{"compound": "Ge5Te4S", "space_group": "Imm2", "method": "the study of doping limits (r2SCAN+rVV10, against HSE06's band edges)", "CBM energy minus n-type Fermi-level pinning energy [eV]": 1.025}
{"compound": "CsIr2O6", "space_group": "Fd-3m", "method": "PBEsol", "K0 [GPa]": 135}
{"compound": "Ag2BeSiS4", "space_group": "Pc", "method": "r2SCAN+rVV10", "formation energy per atom [eV per atom]": -0.65}
{"compound": "Ba2Sc2O5", "space_group": "Ima2", "system": "neutral Ba-site vacancy, μ_Ba at the Ba-rich limit", "method": "r2SCAN", "defect formation enthalpy ΔHf [eV]": 8.64}
{"compound": "Mo2NiSb", "space_group": "C2/m", "method": "r2SCAN", "crystallographic density Dx [g/cm³]": 9.77, "energy relative to competing phases [meV/atom]": 294, "cohesive energy per atom [eV per atom]": 4.45, "DOS at the Fermi level [per eV per atom]": 0.63}
{"compound": "Li5In4", "space_group": "P-3m1", "method": "r2SCAN", "shear modulus [GPa]": 28, "Young modulus [GPa]": 66}
{"compound": "palladseite (Pd17Se15)", "method": "r2SCAN", "shear modulus [GPa]": 34, "Young modulus [GPa]": 93}
{"compound": "Ca2CrO4", "space_group": "Pna2_1", "method": "r2SCAN+U", "crystallographic density Dx [g/cm³]": 3.65, "energy relative to competing phases [meV/atom]": 28}
{"compound": "Sc3RhO6", "space_group": "Ia-3", "method": "r2SCAN", "formation energy per atom [eV per atom]": -3.09}
{"compound": "Cs8Cd8MnIn7F48", "space_group": "P-1", "method": "r2SCAN", "shear modulus [GPa]": 16, "Young modulus [GPa]": 42}
{"compound": "Tb2Ti2O5S2", "space_group": "I4/mmm", "method": "the study of doping limits (r2SCAN, against HSE06's band edges)", "CBM energy minus n-type Fermi-level pinning energy [eV]": -0.80, "p-type doping limit above the VBM [eV]": 0.43, "lower of the two doping limits, each measured into the gap from its band edge [eV]": -0.80}
{"compound": "La8Ir8O23(CO)", "space_group": "Pm", "system": "non-spin-polarized", "method": "r2SCAN", "crystallographic density Dx [g/cm³]": 9.83, "cohesive energy per atom [eV per atom]": 6.12}